DFT results

rVV10 gives a neutral tellurium-site vacancy (site 3 of 4) in triclinic W2TiMoTe8 in P1, no. 1 (relative to the pure elements, supercell of 24 atoms) a formation enthalpy of 2.8 eV.
DFT (PBEsol) gives a germanium-on-antimony substitution in cubic AuSnSb in F-43m, no. 216 (1 of 8 replaced) a substitution energy E_sub of 0.2 eV.
AM05 predicts that a carbon-on-nitrogen substitution in cubic RbVN2 in Fd-3m, no. 227 (1 of 16 replaced) (remark: doubtful: it includes the strain energy of another functional's geometry) has a substitution energy E_sub of 3.3 eV.
HSEsol predicts that a neutral copper-site vacancy in a sheet of copper aluminum ditelluride (36 atoms/cell) (remark: doubtful: the run may have ended in a false, metastable or unconverged electronic or spin state) has a valence band maximum below the vacuum level of 5.1 eV.
DFT-LDA predicts that a neutral silicon-site vacancy in orthorhombic V3SiC in Pnma, no. 62 (40 atoms/cell) has a DOS near EF (about ±0.4 eV) of 0.686 states/eV per atom.
TM gives a manganese-on-vanadium substitution in orthorhombic vanadium pentoxide in Pmmn, no. 59 (1 of 8 replaced) (remark: doubtful: it includes the strain energy of another functional's geometry) a substitution energy E_sub of 3.6 eV.
r2SCAN meta-GGA predicts that a neutral oxygen-site vacancy (site 4 of 6) in monoclinic Sc3ZrO6 in P21/m, no. 11 (40 atoms/cell) has an average displacement of first-nearest-neighbor atoms away from the defect site of 0.038 Å and a maximum atomic displacement in the host lattice of 0.060 Å.
DFT-LDA predicts that the (110) surface of Ge3C2 in Imm2 (11.4 Å film) has a calculated lowest direct band-gap energy E_dir of 0.304 eV.
DFT-LDA predicts that AlB2-type scandium diboride has a DOS near EF (about ±0.4 eV) of 0.304 states/eV per atom.
HSE06 hybrid DFT predicts that FeF2 in C2/m (remark: not the ground state; doubtful: it includes the strain energy of another functional's geometry) has an E_f of -2.5 eV/atom. Measurements on FeF2 (P42/mnm) find a formation enthalpy of -2.4284 eV/atom (298 K).
HSE06 hybrid DFT predicts that an antimony-on-tungsten substitution in trigonal ditungsten carbide in P-31m, no. 162 (1 of 18 replaced) has a substitution energy E_sub of 4.2 eV.
DFT (PBEsol) predicts that the (110) facet of tetragonal Ti3Cu in P4/mmm, no. 123 (6.1 Å slab) has a vacuum work function of 4.0 eV.
PBEsol+SOC predicts that a titanium-on-bismuth substitution in hexagonal Bi2Si3O9 in P63/m, no. 176 (1 of 4 replaced) has a total spin moment ms of the cell of 0.994 μ_B, a largest atomic spin magnetic moment of 0.793 μ_B and a magnitude of the largest atomic orbital magnetic moment of 0.003 μ_B.
r2SCAN meta-GGA gives a neutral O vacancy (site 2 of 4) in BaPbTi2O6 in Amm2 (30-atom cell, from the pure elements) a formation enthalpy of 5.4 eV.
r2SCAN+SOC gives a neutral nitrogen-site vacancy in hexagonal Hf3SnN2 in P63/mmc, no. 194 (36 atoms/cell) a DOS near EF (about ±0.4 eV) of 0.300 states/eV per atom.
HISS gives trigonal Mn2NiO8 in P-3, no. 147 a calculated band gap of 2.3 eV.